{"compound": "the gas-phase reaction Al(Me-amd)Cl2 → Al(Me-amd)Cl + Cl", "system": "Me-amd: N,N'-dimethylacetamidinate", "method": "PBE0-D3(BJ)", "remark": "not checked against measurements", "ΔH_298K of reaction [kJ mol⁻¹]": 507.3, "reaction entropy ΔS at T = 298 K and p = 1 bar [J/(mol K)]": 142}
{"compound": "amorphous 1:1:2 indium-gallium-zinc oxide", "system": "Zn atom (bonded to 4 O; 2.74 Å from the defect) at an O vacancy holding one H (charge -1; as H on metal; the missing O was bonded to 2 In and 2 Zn; nearest metals Zn at 1.6 Å, In at 1.9 Å, Zn at 2.3 Å, In at 2.8 Å and Zn at 3.5 Å)", "method": "r2SCAN", "remark": "such values missed their lab check; a learned potential made the glass; metals trap two of the electrons, and in HSE06 such forms are almost never as stable as charge +1", "C_Q (e²qQ/h) of ⁶⁷Zn [MHz]": 19.5, "ηQ": 0.54}
{"compound": "monoclinic HfO2", "space_group": "P21/c", "system": "interstitial Ir, net spin 0 μB at charge +1 and 1 μB at charge 0", "method": "HISS", "remark": "one charge is never the lowest (negative U); such values missed their lab check", "vertical photoionization energy for electron emission from charge state 0 [eV]": 2.88}
{"compound": "distorted, bare (100) slab of cubic TaN", "system": "surface Ta atom (bonded to 5 N, and to O of the adsorbate; 0.6 Å below the adsorbate-free surface's top heavy atom) beside intact adsorbed EtOH, areal coverage of 0.65 per square nanometer", "method": "RPBE ΔSCF on r2SCAN+rVV10 geometries", "remark": "its lab check passed, but had no case like this; the thin slab distorts; the surface is metastable, as it has a lower form; the slab is probably too thin, so it may be 0.4 eV off; its calibration, in a metal, may not carry over", "Fermi-referenced Ta 4f7/2 XPS binding energy calibrated to a single measured peak [eV]": 23.81}
{"compound": "clean Ru(0001)", "system": "inhibitor layer of hexamethyldisilazane (bound by SiMe3(NHSiMe3) → Si2C6H18N* + ½ H2), cell footprint 1.57 nm²", "method": "optB88-vdW//r2SCAN+rVV10", "remark": "r2SCAN+rVV10 missed its lab check on layers' densities and losses", "incremental reaction energy per molecule from 0 to 0.6 molecules per nm² [eV]": -1.10, "incremental reaction energy per molecule from 0.6 to 1.3 molecules per nm² [eV]": -1.10, "incremental reaction energy per molecule from 1.3 to 1.9 molecules per nm² [eV]": -1.04}
{"compound": "isolated neutral Sn–Sn diatomic system", "system": "screened-to-unscreened ratio of the internuclear potential, for the lowest state found", "method": "scalar-relativistic r2SCAN", "remark": "not checked against measurements", "interatomic screening function at 1.4 Å separation": 0.00187, "interatomic screening function at 1.5 Å separation": 0.00129, "interatomic screening function at 1.6 Å separation": 0.000883, "interatomic screening function at 1.8 Å separation": 0.000376, "interatomic screening function at 2 Å separation": 0.000110, "interatomic screening function at 2.2 Å separation": -4.64e-05}
{"compound": "reaction CF3CH2OH(g) + e⁻ → CF3CH2(g) + OH⁺(g) + 2e⁻", "system": "parent molecule: 2,2,2-trifluoroethanol", "method": "B2GP-PLYP-D3(BJ)//ωB97X-D3(BJ)", "remark": "this method's mean absolute error is over its lab check's limit", "thermodynamic threshold energy at 0 K [eV]": 16.86}
{"compound": "an isolated pair of neutral N and V atoms", "system": "lowest electronic state found, relative to the separate atoms", "method": "scalar-relativistic PBE0", "remark": "not checked against measurements", "two-body interaction energy at 0.1 Å separation [eV]": 11619.0, "two-body interaction energy at 0.125 Å separation [eV]": 8127.4, "two-body interaction energy at 0.15 Å separation [eV]": 5955.8, "two-body interaction energy at 0.2 Å separation [eV]": 3452.8, "two-body interaction energy at 0.25 Å separation [eV]": 2144.2, "two-body interaction energy at 0.3 Å separation [eV]": 1412.7}
{"compound": "H2O2 on β-Si3N4(0001) with 6.0 F and 6.0 NH per nm²", "system": "molecular adsorption, coverage 0.67 nm⁻²", "method": "r2SCAN+rVV10", "surface distortion energy [eV]": 0.05, "molecular deformation energy on adsorption [eV]": 0.00, "adsorbate-surface interaction energy relative to the deformed fragments [eV]": -0.64, "dispersion component of the adsorption energy from the nonlocal correlation functional [eV]": -0.16, "change in zero-point energy upon adsorption [eV]": 0.07, "maximum adsorbate vibrational wavenumber (harmonic approximation) [cm-1]": 3740}
{"compound": "zinc-blende GaAs", "space_group": "F-43m", "system": "N on As's site next to a vacancy of As, charge 0, spin 1/2, about C1 symmetry, nucleus: Ga with 4 As at 2.45 to 2.46 Å, 4.09 Å from the atom with the most spin", "method": "HSE06", "remark": "this charge is never the stable one; the isotropic part lacks core polarization", "gallium-69 contact hyperfine constant [MHz]": 87.8, "⁶⁹Ga anisotropic hyperfine parameter b (A∥ = a + 2b) [MHz]": 4.99}
{"compound": "NiAl deposition on NiAl(110) (mixed Al/Ni termination) by two-step Ni(PF3)4–Al(CH3CH(CH2)CH3)3 thermal ALD cycles", "system": "doses: 10 Pa for 2 s then 100 Pa for 10 s, with 5 s purges", "method": "a mean-field microkinetic model on r2SCAN+rVV10//rev-vdW-DF2 (worse than guessing on published processes)", "remark": "this model missed its lab check; no growth of NiAl, with solid C favoured; that may be false, as this functional puts deposition too far uphill", "net Al deposition per ALD cycle at 100 °C [atoms/nm²]": 0.00, "net Ni deposition per ALD cycle at 100 °C [atoms/nm²]": 0.00, "net Al deposition per ALD cycle at 200 °C [atoms/nm²]": 0.00, "net Ni deposition per ALD cycle at 200 °C [atoms/nm²]": 0.00, "net Al deposition per ALD cycle at 400 °C [atoms/nm²]": 0.00, "net Ni deposition per ALD cycle at 400 °C [atoms/nm²]": 0.00}
{"compound": "quartz (SiO2)", "space_group": "P3_221, No. 154", "system": "Cr on the Si site, spin-polarized, total moment 1 μB at charge state +1 and 2 μB at charge state 0", "method": "HSE06", "trap level Et − Ev (+1/0) [eV]": 1.58, "trap depth Ec − Et (+1/0) [eV]": 6.24}
{"compound": "gas-phase ion-pair formation e⁻ + SiH2(nBu) → SiH(nBu)⁺ + H⁻ + e⁻", "method": "B2GP-PLYP-D3(BJ)//ωB97X-D3(BJ)", "remark": "not checked against measurements", "thermodynamic threshold energy at 0 K [eV]": 9.81}
{"compound": "BAs", "space_group": "F-43m, No. 216", "system": "coherent twin boundary on (111), rotation twin, stretched equally by 2% along both in-plane directions", "method": "PBEsol on r2SCAN geometries", "remark": "not checked against measurements", "planar fault energy [mJ/m²]": 23.0}
{"compound": "wurtzite GaN", "system": "As on the Ga site, 1 × 10²⁰ neutral defects per cubic centimeter", "method": "HSE06 (partly with r2SCAN force constants) + T-matrix and Boltzmann transport", "remark": "the same calculation in r2SCAN missed its lab check", "mean defect-induced phonon scattering rate at 1 THz [ns⁻¹]": 0.13, "mean defect-induced phonon scattering rate at 1.5 THz [ns⁻¹]": 0.85, "mean defect-induced phonon scattering rate at 2 THz [ns⁻¹]": 3.9, "mean defect-induced phonon scattering rate at 3 THz [ns⁻¹]": 69, "mean defect-induced phonon scattering rate at 4 THz [ns⁻¹]": 72, "mean defect-induced phonon scattering rate at 6 THz [ns⁻¹]": 54}
{"compound": "the gas-phase dissociation Nb(NtBu)(OH)3 → Nb(NtBu)(OH)2 + OH", "method": "r2SCAN-D4//ωB97X-D3(BJ)", "remark": "not checked against measurements", "BDE at 0 K [eV]": 5.02}
{"compound": "cubic GaP", "system": "vacancy on Ga's site, charge state -3, free-carrier scattering neglected, defect concentration 1 × 10²⁰ cm⁻³, T = 300 K, RTA", "method": "r2SCAN + T-matrix and Boltzmann transport", "remark": "this method missed its lab check on dopants that give free carriers; the defect's scattering is probably a little low; the change in the bonds probably reaches beyond the atoms calculated; a lower structure may have been missed; this charge state may not be the stable one", "phonon frequency at 50% cumulative lattice thermal conductivity [THz]": 1.3, "mean free path below which phonons carry 50% of the heat [nm]": 460}
{"compound": "gas-phase dissociative electron attachment e⁻ + Hacnac → CH3NHC(CH3)CHCO⁻ + CH3", "system": "parent molecule: 4-methylamino-3-penten-2-one", "method": "ωB97M-V//ωB97X-D3(BJ)", "remark": "not checked against measurements; a ground state's spin is unsure", "thermodynamic threshold energy at 0 K [eV]": 3.60}
{"compound": "tetragonal MgF2", "system": "As interstitial", "method": "r2SCAN", "dNN(As–F) at q = +5 [Å]": 1.75, "dNN(As–F) at q = +3 [Å]": 1.84, "dNN(As–F) at q = +2 [Å]": 1.90, "dNN(As–F) at q = +1 [Å]": 1.97, "dNN(As–F) at q = 0 [Å]": 2.04, "dNN(As–F) at q = -1 [Å]": 1.92}
{"compound": "w-AlN", "system": "pair made of a native N interstitial and a H interstitial, charge -1, spin 1/2, about Cs symmetry, nucleus: N with 4 Al at 1.76 to 1.94 Å and 1 N at 2.00 Å, part of the defect and with the most spin", "method": "HSE06", "remark": "this charge is never the stable one", "¹⁴N isotropic hyperfine coupling constant [MHz]": 30.6, "b(¹⁴N) in A∥ = a + 2b [MHz]": 32.4, "e²Qq/h (¹⁴N) [MHz]": 3.46, "quadrupolar asymmetry parameter ηQ": 0.14, "atomic spin population (Voronoi partitioning) [electrons]": 0.576, "s-projected spin magnetization within the atom's PAW sphere [electrons]": 0.019}
{"compound": "reaction Ir(acac)3* → Ir(CH3C(O)CC(CH3)O)(acac)2* + H* on Ir(111) precovered with 1.9 acac per nm²", "system": "1.61 nm² cell, acac: acetylacetonate", "method": "harmonic transition-state theory on optB88-vdW//rev-vdW-DF2", "remark": "the same calculation in rev-vdW-DF2 missed its lab check on clean surfaces' barriers; the barrier may be too high, as the path starts above the reactants' lowest state; any barrier to entering the layer is left out; may be too fast, as any rise to the separated fragments isn't counted", "log10 of the reactive sticking probability at 300 °C, assuming no blocking by the layer": -7.1}
{"compound": "clean W(110) vs. amorphous SiO2 with 4.1 OH/nm²", "system": "initial uptake of tricarbonyl(trimethylenemethane)ruthenium with no inhibitor, precursor partial pressure 10 Pa", "method": "transition-state theory on r2SCAN+rVV10 (no better than guessing on published processes)", "remark": "this method missed its lab check on sticking probabilities; first steps on ideal surfaces, not a film's selectivity; one patch of a glass that a learned potential made; the reference surface relaxed to a lower form; the slab has a lower form; this approach missed its lab check on selectivity; uptake on W(110) may be too high", "log10 uptake rate on W(110) minus log10 uptake rate on SiO2 at 150 °C": 7.6}
{"compound": "H at an interstitial site in a-InGaZnO4", "system": "mean over O sites with In1Ga1Zn1 coordination", "method": "r2SCAN", "remark": "a learned potential made the glass; not checked against measurements", "ΔE vs the average O site for the +1 charge state [eV]": -0.21}
{"compound": "Sb adatom on freestanding monolayer 1T-SnS2", "method": "rev-vdW-DF2", "remark": "depends on the cell's size; a carrier spreads over the cell; not checked against measurements", "neutral defect formation energy relative to bulk Sb [eV]": 1.18}